Computed values

Task: estimate the EAM (force field) result for AgCu5 [Cmmm].
Answer: atomic volume 13.0 Å³ per atom

Q: What does PET-OMAD-S (machine-learned potential) give for rhombohedral PdPt2Te6 [R-3]?
A: The isotropic shear modulus μ (Hill approximation) is 30.60 GPa, the modulus of elasticity (Hill average) is 80.54 GPa, the ω_max(Γ) of the simulation cell is 177.0 1/cm, the energy of mixing ΔE_mix (reference states: PdTe2 and PtTe2, both in space group P-3m1) is 3.105 meV atom⁻¹, the Hill-averaged Poisson ratio is 0.316 and the longitudinal sound velocity v_l (polycrystalline) is 3.426 km s⁻¹.

Task: estimate the DFT-PBEsol result for triclinic AgInSe5Zn3 [P1].
Answer: average electron effective mass 0.06 m_e

Q: What does DFT-r2SCAN give for HfTaNbC2 [Imm2] (+2% biaxial strain in the (001) plane, other dimensions held)?
A: The lowest optical phonon frequency at Γ (imaginary shown as negative) is 114.4 1/cm.

Task: estimate the rSCAN result for monoclinic Nb2Ta3 [C2/m].
Answer: mean density of states in a window of roughly ±0.2 eV centred on E_F 1.340 states/eV per atom

Q: What does DFT-r2SCAN give for TiHfCr4 [F-43m]?
A: The atomic volume is 13.9 Å³ per atom.

Task: estimate the MS2 result for W3Ir5 [Amm2].
Answer: calculated E_gap 0.00 eV

Task: estimate the DFT (LDA) result for AlInGa2P3As [Cm].
Answer: ω_max(Γ) of the simulation cell 443.5 1/cm and energy of mixing ΔE_mix (reference states: In2Ga2P3As and Al2Ga2P3As, both in space group Fmm2) -1.970 meV atom⁻¹

Task: estimate the PET-OMAD-S (machine-learned potential) result for tetragonal HgNa2Se2 [I4/mmm].
Answer: atomic volume 29.1 Å³ per atom

Q: What does vdW-DF2 give for Mg3Cd3Se5Te [P3m1]?
A: The isotropic shear modulus μ (Hill approximation) is 14.10 GPa, the modulus of elasticity (Hill average) is 37.65 GPa, the single-crystal elastic constant C11 is 58.32 GPa, the single-crystal elastic constant C12 is 30.27 GPa, the single-crystal elastic constant C13 is 24.75 GPa and the single-crystal elastic constant C33 is 67.26 GPa.

Task: estimate the MVS result for monoclinic H2KN [P21/m].
Answer: calculated E_gap 3.09 eV

Q: What does HSE06+D3(BJ) give for orthorhombic BrIS2Y2 [Pmm2]?
A: The atomic volume is 29.9 Å³ per atom.